Simulation summary

Crystal	Symmetry	Method	Remark	Energy of mixing from PbCd3Zn2Se6 and PbMg3Zn2Se6 in the Cm structure [meV/atom]
PbMgCd₂Zn₂Se₆	#8	WC	doubtful: it includes the strain energy of another functional's geometry	0.853